At the DFT-r2SCAN level, Br in an interstitial position in cobalt aluminide (CoAl) (space group Pm-3m) (lowest-energy site, Br coordinated by 4 Co and 2 Al) (remark: run without spin, though r2SCAN would give the crystal moments) shows a closest Br-Co contact of 2.09 Å, a closest Br-Al contact of 2.15 Å and a shortest distance from Br to any Al site of the undistorted host lattice of 1.51 Å. At the DFT-r2SCAN level, an O atom (bonded to 1 In and 2 Zn; 2.91 Å from the defect) at an O vacancy (charge +2; the missing O was bonded to 3 In and 1 Zn; nearest metals Zn at 2.1 Å, In at 2.3 Å, In at 2.4 Å, In at 2.6 Å and Ga at 3.8 Å) in non-crystalline In–Ga–Zn oxide with [In]:[Ga]:[Zn] = 3:1:1 (remark: not checked against measurements; a learned potential made the glass; without the cell's charged background, about 0.2 eV higher per unit of positive charge; with the core hole its sign may differ) shows an initial-state ΔBE(O 1s) vs. the O mean in the defect-free film of -0.39 eV and an initial-state O 1s core-level binding energy shift relative to the same atom in the defect-free structure of 0.27 eV. According to RPBE//rev-vdW-DF2, Al(CH3)2 adsorbed on Al/Sc-terminated Al3Sc(111) precovered with 2.5 Me-amd per nm² (2.03 nm² cell, Me-amd: N,N'-dimethylacetamidinate) (remark: the same calculation in rev-vdW-DF2 missed its lab check on clean surfaces; the clean surface's cell may differ in width) has a weakening of adsorption relative to the clean surface (positive if weaker) of 1.38 eV. According to r²SCAN+rVV10//rev-vdW-DF2, the decomposition of HCl* to Cl* and H* on the (10-12) surface of TaSi2, Si-terminated and precovered with 5.2 Cl per nm² (lateral cell area: 1.53 nm²) (remark: the same calculation in rev-vdW-DF2 missed its lab check on clean surfaces' barriers; any barrier to entering the layer is left out) has a transition-state energy relative to the gas-phase reactant of -0.01 eV. At the r²SCAN on HSE06 geometries level, a C–Zr defect pair (C_O–Zr_Si) in α-quartz silica (space group P3221) (charge +1, spin 1/2, about C1 symmetry, nucleus: O with 1 C at 1.35 Å and 1 Si at 1.65 Å, 1.35 Å from the atom with the most spin) (remark: a lower, rearranged state exists) shows a ¹⁷O CQ of -9.43 MHz and an integrated spin magnetization in the atom's Voronoi volume of 0.126 electrons. According to HSE06 on r²SCAN geometries, an O atom (bonded to 4 In; 3.47 Å from the defect) at an O vacancy holding one H (charge -1; as H on metal; the missing O was bonded to 3 In and 1 Ga; nearest metals In at 2.1 Å, In at 2.2 Å, Ga at 2.5 Å, In at 2.7 Å and In at 3.6 Å) in amorphous In-Ga oxide (In:Ga = 3:1) (remark: such values missed their lab check; a learned potential made the glass; it may ionize in a larger cell; metals trap two of the electrons, and in HSE06 such forms are almost never as stable as charge +1) has an oxygen-17 quadrupolar coupling C_Q of -1.08 MHz. According to r²SCAN+rVV10, the band of the Ge-S stretch of SH bonded to Ge (2 modes per cell) at the reacting site before the step S-H* + SiMe3(NMe2) → S-SiMe3* + HNMe2 on Ge(100)-(2×1), with one SH and one H on each dimer, and every SH on the same side of the row (1.3 nm² cell) (remark: not checked against measurements) has an infrared intensity per cell for polarization perpendicular to the surface of 11 km/mol. At the harmonic transition-state theory on RPBE//rev-vdW-DF2 level, the elementary step (CH3)2NNH2* → CH3N(CH2)NH2* + H* on O-covered Ru(0001) with 9.8 preadsorbed O atoms per nm² (lateral cell area: 1.02 nm²) (remark: any barrier to entering the layer is left out; may be too fast, as any rise to the separated fragments isn't counted) shows a base-10 logarithm of the reaction probability per incident gas molecule at 300 °C, if not blocked by the layer of -10.1. According to r²SCAN on HSE06 geometries, interstitial H next to interstitial O in cubic Y2O3 (space group Ia-3) (charge 0, spin 1/2, about C1 symmetry, nucleus: O with 1 O at 2.23 Å and 4 Y at 2.25 to 2.47 Å, part of the defect and with the most spin) (remark: this charge is never the stable one; in a test radical the isotropic part was over 25% off the all-electron value) has a ¹⁷O A_iso of -83.6 MHz and an axial component of the ¹⁷O hyperfine tensor, (A∥ − A_iso)/2 of -90.0 MHz. According to RPBE, Hf segregated at the Σ9 (221)[1-10] symmetric tilt grain boundary in fcc Cu (1 solute atom per 0.77 nm²) (remark: the same calculation in r2SCAN missed its lab check) has a min E_seg vs. substitutional solute in bulk Cu (E_seg < 0: segregation favored) of -0.46 eV. According to DFT-r2SCAN, the W-C pair (W on Mo's site and interstitial C) in Mo (space group Im-3m) (108-site supercell, 3.94 Å apart, sharing 1 host neighbour, C beside 6 Mo) has a closest C-Mo contact of 1.95 Å. At the r²SCAN+rVV10 level, the removal of one surface atom as MgF2(g) on hydroxyl-covered MgO(111) with a starting bridging OH coverage of 13.1 nm⁻², after ligand exchange of 3.3 OH per nm² for F (A = 0.92 nm² per surface cell) (remark: not checked against measurements; an upper bound) shows a lowest removal energy found among the sites, with any ligands supplied by the surface of 8.03 eV.